Calculated properties

Task: estimate the r²SCAN+rVV10 result for individual Rh atom on a free-standing 1H-MoS₂ membrane with a single-atom Mo vacancy (at the top of the penetration barrier).
Answer: vertical distance from the sheet midplane 2.06 Å, Rh Bader charge 0.41 e, site-projected moment of Rh (Hirshfeld scheme) 0.55 Bohr magnetons, total magnetisation 1 Bohr magnetons, r_min(Rh–S) 2.18 Å and structural deformation energy of the sheet 0.53 eV

Q: What does rev-vdW-DF2 give for Se-substitutional Cr in freestanding ML 2H-WSe₂ (remark: a lower bound, as the guest's own compounds aren't counted; not checked against measurements)?
A: The energy of formation when neutral, tungsten-rich, taking chromium from its bcc crystal is 3.53 eV and the energy of formation when neutral, selenium-rich, taking chromium from its bcc crystal is 4.27 eV.

Q: What does HSE06 on r²SCAN geometries give for an O atom (neighbours Zn at 1.93 Å (which has 4 O), Zn at 2.01 Å (4 O), Zn at 2.10 Å (4 O), In at 2.19 Å (4 O); 3.07 Å from the defect) at an O vacancy (charge +1; the missing O was bonded to 3 In; nearest metals In at 1.9 Å, In at 2.2 Å, In at 2.9 Å, Zn at 3.1 Å and Zn at 3.2 Å) in amorphous In-Zn oxide (In:Zn = 1:5) (remark: a learned potential made the glass; it may ionize in a larger cell; this form is never the stable one in HSE06)?
A: The s contribution to the local spin moment in the PAW sphere is 0.011 electrons and the p-orbital spin population in the atom's PAW sphere is 0.084 electrons.

Q: What does HSE06 give for O-vacancy defect near the interface of an amorphous HfO₂ film on amorphous InGa₃Zn₂O₈ (site in the amorphous HfO₂ film, 0.1 Å off interface 2, bonds to 2 hafnium, 1 indium and 1 zinc) (remark: one site in one model; a metastable level; not converged with the cell's size; this method missed its lab check; includes rebonding)?
A: The vertical transition level relative to the a-InGa₃Zn₂O₈ valence band maximum, q = 0 → +1 is 1.38 eV, the ionic relaxation energy in charge state +1 after a vertical transition from charge state 0 is 1.20 eV and the configuration coordinate displacement ΔQ for the +1/0 transition is 7.8 amu^½ Å.

Task: estimate the ωB97M-V//ωB97X-D3(BJ) result for the reaction MoCl₂(CO)₃⁺(g) → MoCl(CO)₃(g) + Cl⁺(g) (remark: not checked against measurements).
Answer: energy of dissociation at 0 K 8.04 eV

Task: estimate the RPBE//rev-vdW-DF2 result for the Al(CH₃CH(CH₂)CH₃)Br adspecies on (111)-oriented Al₃Sc ending in a mixed Al/Sc layer (remark: the same calculation in rev-vdW-DF2 missed its lab check).
Answer: ΔEf [Al(s), HBr(g), CH₄(g), H₂(g) reference] 1.51 eV

Q: What does B2GP-PLYP-D3(BJ)//ωB97X-D3(BJ) give for dissociative ionization of gaseous ZnH(SH) by electron impact to give ZnH + SH⁺ + 2 e⁻ (remark: not checked against measurements)?
A: The thermodynamic threshold (T = 0 K) is 13.91 eV.

Task: estimate the LAK on r²SCAN geometries result for an O atom (of a hydroxyl; neighbours Ga at 1.95 Å (which has 4 O), In at 2.31 Å (5 O), In at 2.37 Å (5 O); H at 0.983 Å; 0.98 Å from the defect) at interstitial H (charge +1; as a hydroxyl; nearest metals Ga at 2.4 Å, Ga at 2.6 Å, In at 2.7 Å, In at 2.8 Å and In at 2.8 Å) in amorphous InGaZnO₄ (remark: such values missed their lab check; a learned potential made the glass).
Answer: C_Q (e²qQ/h) of ¹⁷O -4.94 MHz and EFG asymmetry parameter η 0.67

Q: What does optB88-vdW//r²SCAN+rVV10 give for the reaction Mo(PhEt)2 → Mo(PhEt)* + PhEt* (Mo(PhEt)2 = bis(ethylbenzene)molybdenum) at a full inhibitor layer of butanal (bound by butanal → C4H7O* + ½ H2; 5.9 per nm²) on bare molybdenum(110) (cell footprint 1.54 nm²) (remark: not checked against measurements; a surface atom is drawn up, over an unknown barrier; from a constrained structure, not a true saddle)?
A: The transition-state level, with the zero of energy at the separated reactants is 7.69 eV, the energy barrier with respect to the adsorbed state is 8.56 eV and the transition-state destabilization by the inhibitor (positive if raised), inhibited minus uninhibited surface at their respective best sites is 10.61 eV.

Task: estimate the rev-vdW-DF2 result for the AlH₂(acac) surface species on the (111) facet of Ni (acac: acetylacetonate) (remark: this method missed its lab check; a bond is so stretched that an adsorbate may be little more than its pieces; a pose with a barely broken bond is lower; some starts fell apart, so it may be short-lived).
Answer: adsorption energy E_ads (negative = bound) -2.15 eV and ΔEf [Al(s), CH₄(g), H₂O(g), H₂(g) reference] 2.08 eV

Task: estimate the r²SCAN with spin–orbit coupling result for tetragonal SrAg₂Ge₂ (space group I4/mmm) (remark: not checked against measurements).
Answer: e-ph coupling constant 0.368, λtr (∥ a) 0.356, transport electron-phonon coupling constant λtr along c 0.333 and logarithmic mean phonon energy, ω_log 12.3 meV

Task: estimate the r²SCAN+rVV10 result for P21/c ZrO₂ with 18.8% of the cations replaced by Yb, charge-balanced by O vacancies at 4.69% site concentration (unstressed, disorder represented by a single Zr₂₆Yb₆O₆₁ quasirandom cell) (remark: the monoclinic phase is strongly distorted).
Answer: mean atomic charge of Yb from Bader analysis 2.21 e, mean atomic charge of Zr from Bader analysis 2.67 e and mean atomic charge of O from Bader analysis -1.36 e

Task: estimate the PBE0-D3(BJ)//ωB97X-D3(BJ) result for the gas-phase ion-pair formation e⁻ + HfCp2Cl → HfCpCl⁺ + Cp⁻ + e⁻ (remark: not checked against measurements).
Answer: thermodynamic threshold (T = 0 K) 9.23 eV

Q: What does a collision-limit estimate on PBE0-D3(BJ) give for the gas-phase reaction [La(tBu)3]2 → 2 La(tBu)3 (remark: not checked against measurements)?
A: The log10 of an upper bound on the high-pressure rate constant in s⁻¹ at 200 °C is 4.5, the log10 of an upper bound on the high-pressure rate constant in s⁻¹ at 300 °C is 7.6 and the log10 of an upper bound on the high-pressure rate constant in s⁻¹ at 400 °C is 9.7.

Task: estimate the HISS result for a Va_Si center in zircon-type HfSiO₄ (net spin moment: 1 μB for charge -3, 0 μB for charge -4, metastable defect configuration for charge -3) (remark: one charge is never the lowest (negative U); an unsure charge correction; the carrier changes its orbital on the way; such barriers missed their lab check, and real ones can be far lower).
Answer: classical electron trapping barrier from configuration-coordinate potential energy curves, defect charge -3 before capture 2.21 eV, Marcus-theory energy barrier to electron capture, initial charge -3 2.29 eV and Marcus activation energy for hole capture by the defect in charge state -4 0.43 eV

Q: What does ωB97X-D3(BJ) give for the gas-phase ligand exchange InF3 + BH3 → InHF2 + BH2F?
A: The TS entropy at 298 K and 1 bar relative to separated reactants (singlet pathway, step 2 of 2) is -138.2 J/(mol K) and the zero-point correction to the barrier measured from the separated reactants for step 2 of 2 on the singlet pathway is 7.9 kJ/mol.

Q: What does transition-state theory on optB88-vdW//r²SCAN+rVV10 give for the reaction N-H* + Hf(NEtMe)4 → N-Hf(NEtMe)3* + HNEtMe (Hf(NEtMe)4 = tetrakis(ethylmethylamido)hafnium) at a full inhibitor layer of acetic acid (bound by AcOH + NH2* → C2H3O2* + NH3; 4.3 per nm²) on a-Si₃N₄ surface bearing 4.3 NH₂ groups and 4.3 NH groups per nm² (supercell area 1.16 nm², p_gas = 10 Pa) (remark: not checked against measurements; crowded by its periodic images; its edge-sharing tetrahedra may be unusually reactive; one patch of a glass that a learned potential made; the slab has a lower form; with estimated vibrations)?
A: The base-10 logarithm of the per-site net rate in s⁻¹ at 150 °C, assuming no competing reactions is -16.7, the base-10 logarithm of the per-site net rate in s⁻¹ at 250 °C, assuming no competing reactions is -14.8 and the base-10 logarithm of the per-site net rate in s⁻¹ at 350 °C, assuming no competing reactions is -13.5.

Task: estimate the rev-vdW-DF2 result for the bond scission of adsorbed RuO₃ that gives RuO₂* and O* on ruthenium (10-11) (remark: this method puts whole depositions too far uphill).
Answer: ΔE_rxn (species adsorbed separately) -1.32 eV

Q: What does r²SCAN ΔSCF on r²SCAN+rVV10 geometries give for a P atom (bonded to 3 H, and to Ru of the surface) of intact adsorbed PH3 on clean (110)-oriented RuAl surface (θ = 1.00 nm⁻²) (remark: not checked against measurements; at best metastable, as a reacted form is lower)?
A: The EB(P 2p3/2) + Φ(adsorbate-free surface) − EB(P 2p3/2 of P bonded to 3 H in gas-phase PH₃) is -1.71 eV, the initial-state component of the P 2p3/2 XPS chemical shift with respect to P coordinated by 3 H in gaseous PH₃, after addition of the adsorbate-free substrate's work function is 1.45 eV and the screening contribution ΔE_scr to the P 2p3/2 XPS shift from P with 3 H nearest neighbours in PH₃ vapour, after adding the surface's pre-adsorption work function is -3.16 eV.

Q: What does transition-state theory on rev-vdW-DF2 with r²SCAN+rVV10's prefactor give for a single Ir adatom on clean GaN(10-10) (remark: the same calculation in r2SCAN+rVV10 missed its lab check on barriers; assumes that the spin changes freely along the path)?
A: The single-path hopping rate in the most favourable direction at 25 °C is 0.026 s⁻¹, the single-path hopping rate in the most favourable direction at 100 °C is 19 s⁻¹, the single-path hopping rate in the most favourable direction at 250 °C is 34000 s⁻¹ and the single-path hopping rate in the most favourable direction at 400 °C is 2.2e+06 s⁻¹.

Task: estimate the HSE06 on r²SCAN geometries result for an O atom (neighbours Ga at 1.82 Å (which has 3 O), Zn at 1.88 Å (4 O), Zn at 2.06 Å (4 O); 3.15 Å from the defect) at an O vacancy (charge +1; the missing O was bonded to 1 In, 2 Ga and 1 Zn; nearest metals Ga at 1.9 Å, Zn at 2.0 Å, In at 2.3 Å, Ga at 2.5 Å and Ga at 3.1 Å) in amorphous In-Ga-Zn-O (In:Ga:Zn = 1:2:1) (remark: not checked against measurements; a learned potential made the glass; this form is never the stable one in HSE06).
Answer: ¹⁷O Fermi contact term -25.4 MHz, smallest-magnitude principal value of the ¹⁷O hyperfine tensor -12.9 MHz, intermediate-magnitude ¹⁷O A-tensor principal component -12.9 MHz and largest-magnitude principal value of the ¹⁷O hyperfine tensor -50.4 MHz

Task: estimate the ωB97M-V//ωB97X-D3(BJ) result for gaseous RhCp(CO)(py)⁺ (cation of: carbonyl(cyclopentadienyl)(pyridine)rhodium).
Answer: GS spin multiplicity 2

Q: What does r²SCAN+rVV10 give for pyrrole adsorbed on bare α-Al2O3(0001) (molecular adsorption, coverage 0.73 nm⁻²)?
A: The d_min(C_ads-Al_surf) is 2.23 Å, the largest change in C-C bond length on adsorption is 0.024 Å, the largest-magnitude change in C-N bond length on adsorption (signed) is -0.019 Å and the largest-magnitude change in N-H bond length on adsorption (signed) is 0.011 Å.

Q: What does optB88-vdW//rev-vdW-DF2 give for CH₃N(CH₃)CH₂C(CH₂)O* + O* -> CH₃N(CH₂)CH₂C(CH₂)O* + OH* on Cu (111) (remark: the same calculation in rev-vdW-DF2 missed its lab check)?
A: The reaction barrier referenced to the separately adsorbed reactants is 1.15 eV.

Task: estimate the r²SCAN with spin–orbit coupling + Boltzmann transport with a constant relaxation time result for monoclinic W₂NiP₃ (space group C2/m) (r²SCAN geometry, b < c < a setting) (remark: the same calculation in r2SCAN missed its lab check on Hall coefficients for a constant mean free path).
Answer: 295 K ordinary Hall coeff. (low field, avg. over directions, − for electrons, + for holes) -1.37 ×10⁻¹⁰ m³/C

Q: What does DD-RSH-CAM give for Ru on Zr's site in ZrO2 (space group Pca21) (remark: less sure for a partly filled d or f shell)?
A: The (4−/2−) level relative to the valence band maximum is 5.26 eV and the (4−/2−) level's depth below the conduction band minimum is 1.21 eV.

Q: What does a collision-limit estimate on r²SCAN-D4//PBE0-D3(BJ) give for the gas-phase reaction [Sn(OMe)2]2 → 2 Sn(OMe)2 (remark: not checked against measurements)?
A: The log10 of an upper bound on the high-pressure rate constant in s⁻¹ at 200 °C is 1.5, the log10 of an upper bound on the high-pressure rate constant in s⁻¹ at 300 °C is 4.6 and the log10 of an upper bound on the high-pressure rate constant in s⁻¹ at 400 °C is 6.8.

Q: What does LAK give for orthorhombic W₂OsB₂ (space group Pnnm) (DFT-r2SCAN optimised structure, c0 < a0 < b0)?
A: The (ρ₀λ)_a, constant mean free path is 19.4 ×10⁻¹⁶ Ω m², the b-axis ρ₀λ figure of merit in the constant-mean-free-path approximation is 14.7 ×10⁻¹⁶ Ω m², the ρ₀λ product along c (constant mean free path approximation) is 10.8 ×10⁻¹⁶ Ω m² and the product of bulk resistivity and electron mean free path ρ0λ (constant λ, conductivity averaged over directions) is 14.1 ×10⁻¹⁶ Ω m².

Q: What does HSE06 on r²SCAN geometries give for a Zn atom (neighbours O at 1.88, 1.93 and 1.94 Å; nearest metal In at 3.00 Å; 2.14 Å from the defect) at an O vacancy (charge +1; the missing O was bonded to 3 In and 1 Zn; nearest metals In at 2.0 Å, Zn at 2.1 Å, In at 2.2 Å, In at 2.6 Å and Zn at 3.6 Å) in amorphous In-Ga-Zn oxide (In:Ga:Zn = 2:1:2) (remark: a learned potential made the glass; this form is never the stable one in HSE06)?
A: The s contribution to the local spin moment in the PAW sphere is 0.004 electrons, the p-orbital spin population in the atom's PAW sphere is 0.009 electrons and the d-projected spin population within the atomic PAW sphere is 0.007 electrons.

Q: What does rev-vdW-DF2 give for the reaction Ir(EtCp)(cod)* → Ir(EtCp)* + cod* on Ir(111) precovered with 5.0 O per nm² (1.61 nm² cell, cod: 1,5-cyclooctadiene) (remark: this method missed its lab check on clean surfaces' barriers; the barrier may be too high, as the path starts above the reactants' lowest state; DFT didn't follow the whole path)?
A: The reaction barrier measured from the adsorbed reactant is 1.81 eV.

Task: estimate the DD-PBE0 + transition-state theory with r²SCAN prefactors result for oxygen vacancy in amorphous indium–zinc oxide (In:Zn atomic ratio 1:2) (simulation cell of 156 atoms, sample ID 1) (remark: a learned potential made the glass; not checked against measurements).
Answer: log10 D (cm²/s) at 100 °C, q = +2 -19.7, log10 D (cm²/s) at 200 °C, q = +2 -15.8, log10 D (cm²/s) at 300 °C, q = +2 -13.2 and log10 D (cm²/s) at 400 °C, q = +2 -11.4

Task: estimate the DD-PBE0 on HSE06 geometries result for the (N_O + Va_Zn) complex in ZnO (charge 0, spin 1/2, about C1 symmetry, nucleus: N with 1 O at 1.37 Å and 2 Zn at 1.99 Å, part of the defect and with the most spin) (remark: this charge is never the stable one).
Answer: isotropic part of the nitrogen-14 hyperfine tensor 40.3 MHz, ¹⁴N anisotropic hyperfine constant b (A∥ = a + 2b) 36.0 MHz, quadrupolar coupling constant CQ for nitrogen-14 -5.64 MHz and net unpaired spin inside the atomic Voronoi polyhedron 0.704 electrons